[HISS] CrRb₃H₆ (space group Fm3̄m, no. 225): theoretical band gap = 5.17 eV
[r²SCAN] (0 1 0) CuNiZr₂ surface (space group P2₁/m, no. 11), slab thickness = 6.2 Å: average nearest-neighbour interatomic distance = 2.575 Å, z_max − z_min of the slab's atomic positions = 4.388 Å, closest atom–atom distance = 2.480 Å
[LAK] TaNb3C2 (space group Pmc21): density of states N(E) averaged over approximately E_F ± 0.4 eV = 0.274 states/eV per atom
[GGA-PBEsol] Y3PdZn3Si2 (space group P-62m), (10-10) surface, 11.7 Å film: workfunction = 3.05 eV
[r²SCAN] (112̄0) Sn₃Ge₄C surface (space group P3m1, no. 156), slab thickness = 4.0 Å: density of states N(E) averaged over approximately E_F ± 0.2 eV = 0.479 states/eV per atom
[HSE] PbC₄O₄ (lead squarate) (space group I4₁/amd, no. 141): theoretical largest energy gap near the Fermi level = 4.539 eV, theoretical energy separation between the highest filled and lowest empty states = 4.539 eV
[HSE] RaAs2O6 (space group P-31m), (11-20) surface, 9.9 Å film: electron affinity (EA) = 3.02 eV
[HSE03] (1 0 0) In₂La₄O surface (space group I4/mmm, no. 139), slab thickness = 4.9 Å: theoretical band gap = 0.00 eV
[HSE] AgYSe₂ (space group P3̄m1, no. 164): formation energy from the elements = -1.42 eV/atom
[HISS] TiCrAlC (space group P-6m2): density of states N(E) averaged over approximately E_F ± 0.4 eV = 0.447 states/eV per atom
[MACE-MPA-0+D3(BJ) (machine-learned potential)] Be₂Ge₂PSbAs₂ (space group C2, no. 5): compression modulus = 79 GPa
[GGA-PBEsol] (101̄0) Zn₃Pd₂PtZr₃ surface (space group P6̄2m, no. 189), slab thickness = 6.2 Å: workfunction = 3.79 eV